Calculated properties

## gas-phase reaction SiI3OCH(CH2N(CH3)2)(CH3) → CH3N(CH3)CH2CHCH2 + SiI3OH
ωB97M(2)//PBE0-D3(BJ) results
remark: the same calculation in ωB97M-V missed its lab check on main-group barriers
single-step activation enthalpy at 298 K: 220.3 kJ mol⁻¹